Simulation summary

[HISS] substitutional F on the O site in amorphous Ga-Zn-O (Ga:Zn = 2:1), site-averaged value (remark: a learned potential made the glass; not checked against measurements): energy change on filling the oxygen vacancy from ½F2 (charge 0 before and +1 after, Fermi level at the conduction band edge, negative if favourable) = -3.94 eV, energy change on filling the oxygen vacancy from ½F2 (charge +2 before and +1 after, Fermi level at the conduction band edge, negative if favourable) = -5.55 eV
[HISS] substitutional F on the O site in amorphous Ga-Zn-O (Ga:Zn = 1:5), fourfold O site in the pristine host, with Ga at 1.87 Å and Zn at 2.02, 2.03 and 2.12 Å (remark: a learned potential made the glass; not checked against measurements; one site in one model; includes a lasting rearrangement of the glass): energy change on filling the oxygen vacancy from ½F2 (charge 0 before and +1 after, Fermi level at the conduction band edge, negative if favourable) = -5.05 eV
[DD-PBE0] single N-for-O substitution in amorphous-phase InGaZnO4, site of an O atom bonded in the pristine cell to Ga at 1.92 Å, Zn at 2.00 Å, Ga at 2.11 Å, In at 2.25 Å (remark: a learned potential made the glass; not checked against measurements, and a related check on crystals missed; one site in one model; includes a lasting rearrangement of the glass): energy change on filling the oxygen vacancy from ½N2 (charge 0 before and -1 after, Fermi level at the conduction band edge, negative if favourable) = -1.12 eV, energy change on filling the oxygen vacancy from ½N2 (charge +2 before and -1 after, Fermi level at the conduction band edge, negative if favourable) = -1.54 eV